1. ZnInGaO4 (R3m), Cr on Zn's site, ordered model, charge +2, 2 unpaired electrons: DFT-r2SCAN chromium–oxygen distance for the 3 closest oxygen neighbors 1.80 Å, Cr–O bond-stretching force constant (3 nearest O neighbours) 14.8 eV/Å², 4th shortest Cr–O interatomic distance 1.88 Å, k_stretch(Cr–O) for the 4th nearest O 7.4 eV/Å², 5th shortest Cr–O interatomic distance 2.18 Å, k_stretch(Cr–O) for the 5th nearest O -0.6 eV/Å²
2. β-gallia, Cr_Ga defect, uncharged, at the octahedral gallium position, 3 unpaired e⁻: DFT-PBEsol chromium–oxygen distance for the 3 closest oxygen neighbors 1.96 Å, Cr–O bond-stretching force constant (3 nearest O neighbours) 6.6 eV/Å², 4th shortest Cr–O interatomic distance 1.99 Å, k_stretch(Cr–O) for the 4th nearest O 5.1 eV/Å², d(Cr–O) for the 5th–6th nearest O atoms 2.03 Å, Cr–O stretching force constant for the 5th to 6th nearest O atoms 3.5 eV/Å²